1. third first-order saddle point in the Br2-driven aqueous oxidation of the Ga-Sb bond of the GaSb cluster model Ga(OH)2(H2O)-SbH2, 3 further explicit waters, etchant at 1 mol/L, multistep oxidation; at this point: Ga-Sb breaks: B3LYP-D4/C-PCM Ga-Sb distance (bond to the leaving group) 3.112 Å, magnitude of the imaginary frequency 66 cm-1